{"formula": "SnSr3Li", "sg": "#63", "xc": "r²SCAN+rVV10", "crystallographic density Dx [g/cc]": 3.47, "energy above the convex hull of competing phases [meV per atom]": 61, "cohesive energy [eV per atom]": 2.58, "N(EF) [per eV per atom]": 0.53}
{"formula": "TaTiGaO6", "sg": "#102", "xc": "DFT (r2SCAN)", "crystallographic density Dx [g/cc]": 6.81, "energy above the convex hull of competing phases [meV per atom]": 24, "cohesive energy [eV per atom]": 6.49}
{"formula": "Sn2BiTe", "sg": "R-3m", "xc": "Meep, on r²SCAN+rVV10", "wire grid polarizer contrast ratio at 193 nm [dB]": 18.3, "WGP transmittance at 193 nm [%]": 28}
{"formula": "ZrCu4Ag", "sg": "F-43m", "xc": "DFT (r2SCAN)", "relative width of the superconducting gap distribution on the Fermi surface (r2SCAN functional) [%]": 34, "r2SCAN superconducting coherence length in the clean limit [nm]": 285, "defect-free London length λL with the r2SCAN functional [nm]": 58, "r2SCAN product λ⟨ω²⟩ of EPC constant and mean square phonon frequency [meV²]": 162, "logarithmic average phonon frequency ω_log in r2SCAN [meV]": 16.3}